| compound | symmetry | case | method | result |
|---|---|---|---|---|
| Mg$_2$InSbN$_4$ | #31 | - | r2SCAN | high-frequency dielectric constant 5.46; ionic dielectric constant 4.04; optical refractive index 2.34; refractive index anisotropy (Δn) 0.127; below-bandgap Fresnel reflectance 0.161; electronic polarisability 15.9 Å³ per formula unit |
| Pd(NO$_3$)$_2$ | #14 | - | r2SCAN with spin–orbit coupling | Seebeck coefficient at zero doping and 900 K with 1/τ(E) ∝ DOS(E) 867 μV/K |
| SrCaCu$_2$F$_8$ | #82 | - | r2SCAN and HSE06 | static relative permittivity 8.2 |
| famatinite Cu3SbS4 | I-42m | at 300 K | r2SCAN | phonon frequency at which cumulative κ$_{lat}$ reaches 50% of the total 40 cm⁻¹; phonon frequency at which cumulative κ$_{lat}$ reaches 90% of the total 85 cm⁻¹ |